Calculated properties

Compound; Case; Method; Result
bismuth-doped Hf0.5Zr0.5O2 in the polar Pca2_1 phase, Bi on 12.5% of cation sites with compensating V_O on 3.12% of O sites; stress-free, single Hf14Zr14Bi4O62 special quasirandom structure, collective polarization reversal through the nonpolar tetragonal intermediate; r2SCAN+rVV10; "cell volume per cation at the saddle point 34.62 Å3; calculated band gap (at the transition state) 2.51 eV"
barium-doped HfO2 in the polar Pca2_1 phase, Ba on 3.12% of cation sites with compensating V_O on 1.56% of O sites; (001) layer under equibiaxial strain of +2%, one Hf31BaO63 special quasi-random cell, domain-wall-free switching through Pbcm with oxygen displaced across the cation layers; r2SCAN+rVV10; "cell volume per cation at the saddle point 33.35 Å3; calculated band gap (at the transition state) 3.67 eV"
scandium-doped HfO2 in the polar Pca2_1 phase, Sc on 6.25% of cation sites with compensating V_O on 1.56% of O sites; (111) film, +3% epitaxial strain, one Hf30Sc2O63 SQS supercell; r2SCAN+rVV10; "volume per cation 34.25 Å3; average polar anion displacement relative to the fluorite structure 0.227 angstrom; mean in-plane stress (tensile positive) 8.6 GPa"
w-GaN:B with B at 16.7% of cation sites; film orientation (0001), +1% biaxial strain, single quasi-random Ga40B8N48 supercell, lowest unconstrained path located for switching 48 formula units; r2SCAN+rVV10; "cell volume per cation at the saddle point 21.16 Å3; c/a ratio at the saddle point 1.639; calculated band gap (at the transition state) 2.63 eV"